Simulation summary

| formula | space group | theory | result |
|---|---|---|---|
| Mn3MoV2 | P4/mmm | r2SCAN meta-GGA | μ_0M_s 0.29 T; spin polarisation P(EF) 22 % |
| Ti2CrNa2Se6 | P-1 | r2SCAN meta-GGA | μ_0M_s 0.19 T |
| CoMn3V4 | Pmmm | r2SCAN meta-GGA | μ_0M_s 0.18 T; spin polarisation P(EF) 22 % |
| Al2MnV | F-43m | r2SCAN meta-GGA | μ_0M_s 0.054 T; spin polarisation P(EF) -62 % |
| Yb2Ru3RhSi4 | P-4m2 | r2SCAN meta-GGA | μ_0M_s 0.046 T; spin polarisation P(EF) -57 % |
| Ir3RhY4 | P4/mmm | r2SCAN meta-GGA | μ_0M_s 0.015 T; spin polarisation P(EF) 16 % |
| Ni3IrGa4 | I4/mmm | r2SCAN meta-GGA | μ_0M_s 0.048 T; spin polarisation P(EF) -1 % |
| Co3Ni3Cu | P63/m | r2SCAN meta-GGA | μ_0M_s 1.21 T; spin polarisation P(EF) -68 % |
| Ti2PuNa3Te6 | C2/m | r2SCAN+rVV10 | μ_0M_s 0.24 T; spin polarisation P(EF) 100 % |
| CeLaLi2F8 | I-4 | r2SCAN+U | μ_0M_s 0.072 T |
| ZnLa | Cmcm | r2SCAN meta-GGA | μ_0M_s 0.057 T; spin polarisation P(EF) 3 % |
| GaCaBa | P4/nmm | r2SCAN meta-GGA | μ_0M_s 0.097 T; spin polarisation P(EF) -76 % |